Calculated properties

reaction Ir(EtCp)(chd)* + H* → Ir(chd)* + EtCpH* on Ir(100), EtCpH: 1-ethylcyclopentadiene, chd: 1,3-cyclohexadiene / harmonic transition-state theory on r2SCAN+rVV10//rev-vdW-DF2 (remark: the same calculation in rev-vdW-DF2 missed its lab check on barriers; an adsorbed state has a lower form, perhaps behind a barrier; only an estimate, as no saddle converged) / lg(kf/s⁻¹) at 200 °C, site-normalised, unit coverages 12.4 / lg(kf/s⁻¹) at 300 °C, site-normalised, unit coverages 12.3 / lg(kf/s⁻¹) at 400 °C, site-normalised, unit coverages 12.2
dissociation of adsorbed CHCHCHCCHCH into adsorbed CHCHCCHCCH and H on Rh(100) / harmonic transition-state theory on rev-vdW-DF2 (remark: this method missed its lab check on barriers) / log10 kf(200 °C) in s⁻¹ 8.4 / log10 kf(300 °C) in s⁻¹ 9.2 / log10 kf(400 °C) in s⁻¹ 9.8 / log10 of the backward rate constant in site⁻¹ s⁻¹ at 300 °C and unit coverages 5.3
reaction Mo(PhEt)2* → Mo(cyclo[C(CHCH3)CHCHCHCHCH])(PhEt)* + H* on Mo(110) precovered with 9.1 CO per nm², 1.75 nm² cell, PhEt: ethylbenzene / harmonic transition-state theory on rev-vdW-DF2 (remark: this method missed its lab check on clean surfaces' barriers; includes a transfer of charge that depends on the cell, and is probably overstated; may be too fast, as any rise to the separated fragments isn't counted) / log10 kf(200 °C) in s⁻¹ 7.1 / log10 kf(300 °C) in s⁻¹ 7.8 / log10 kf(400 °C) in s⁻¹ 8.4